{"formula": "CsLiSnBr4Cl2", "sg": "C2", "case": "(001)-plane biaxial strain: -3%", "xc": "HSE", "lowest q = 0 optical phonon frequency ν_opt (minus sign if imaginary) [1/cm]": 27.77}
{"formula": "Fe7Al2", "sg": "P-3m1", "case": "P = 9 GPa", "xc": "rev-vdW-DF2", "magnetization M [Bohr magnetons per atom]": 1.54}